{"formula": "Ru(0001), with a full layer of H in fcc hollows", "case": "C atom (in C9H24NO3Si, which has no bond to the surface; bonded to 2 H, C and Si) of reacted (3-aminopropyl)triethoxysilane (turned into C9H24NO3Si (with H from the slab, with no bond to the surface)), coverage 0.63 per nm²", "xc": "RPBE ΔSCF on r²SCAN+rVV10 geometries", "remark": "not checked against measurements; other products may be lower; the hole is probably overscreened in this small cell", "core-level C 1s binding-energy shift (relative to C bonded to 2 H, C and Si in gaseous APTES, after adding the adsorbate-free surface's work function) [eV]": 0.51}
{"formula": "Si(111) with a full monolayer of H, one bound to each top Si atom", "case": "C atom (in C5H9O2; bonded to 2 C and O) of reacted acetylacetone (enol) (turned into C5H9O2 (with H from the slab, on Si)), surface coverage 0.87 nm⁻²", "xc": "HSE06 ΔSCF on r²SCAN+rVV10 geometries", "remark": "not checked against measurements; other products may be lower", "core-level C 1s binding-energy shift (relative to C bonded to O and 2 C in gaseous Hacac, 1.31, 1.38 and 1.49 Å from its heavy neighbours) [eV]": -2.17}
{"formula": "bare Mo(110)", "case": "C atom (bonded to H and 2 C, and to 3 Mo of the surface; one of 2 alike) of intact adsorbed RuCp2, coverage 0.89 per nm²", "xc": "RPBE ΔSCF on r²SCAN+rVV10 geometries", "remark": "not checked against measurements; partly dissociated, with a bond stretched by over 18%", "core-level C 1s binding-energy shift (relative to C bonded to H, 2 C and Ru in gaseous RuCp2, after adding the adsorbate-free surface's work function) [eV]": -0.94}
{"formula": "α-cristobalite SiO2(101) slab with single (Q3) silanols at a coverage of 4.9 nm⁻²", "case": "C atom (in C10H23MoN3; bonded to N and 3 C; one of 2 alike) of the adsorbed product of the step O-Mo(NtBu)2(NMe2)* + O → O-Mo(NtBu)2(NMeCH2)* + OH (earlier: Mo(NtBu)2(NMe2)2 binds at O-H and loses NMe2 as HNMe2), surface coverage 0.61 nm⁻²", "xc": "HSE06 ΔSCF on r²SCAN+rVV10 geometries", "remark": "not checked against measurements; the product may have lower forms", "core-level C 1s binding-energy shift (relative to C bonded to N and 3 C in gaseous Mo(NtBu)2(NMe2)2) [eV]": 0.13}
{"formula": "α-Al2O3", "sg": "R-3c", "case": "C on Al's site next to interstitial H, charge +2, atom: C with 3 O at 1.29 Å, part of the defect", "xc": "r²SCAN ΔSCF", "remark": "such values missed their lab check; less sure, as charge may have moved towards the hole", "core-level C 1s binding-energy shift (relative to C on Al's site at charge +1) [eV]": 0.37, "final-state (screening) part of the C 1s shift (relative to C on Al's site at charge +1) [eV]": 0.15}
{"formula": "amorphous HfO2 surface with OH at an areal density of 6.7 nm⁻²", "case": "C atom (bonded to 2 H and 2 C; one of 2 alike) of intact adsorbed butanal, surface coverage 0.84 nm⁻²", "xc": "r²SCAN ΔSCF on r²SCAN+rVV10 geometries", "remark": "not checked against measurements; one small patch, and a learned potential made the glass; a bond of the surface opens", "core-level C 1s binding-energy shift (relative to C bonded to 2 H and 2 C in gaseous butanal, 1.52 and 1.52 Å from its heavy neighbours) [eV]": -1.46, "initial-state part of the C 1s shift (relative to C bonded to 2 H and 2 C in gaseous butanal, 1.52 and 1.52 Å from its heavy neighbours) [eV]": -0.32, "final-state (screening) part of the C 1s shift (relative to C bonded to 2 H and 2 C in gaseous butanal, 1.52 and 1.52 Å from its heavy neighbours) [eV]": -1.14}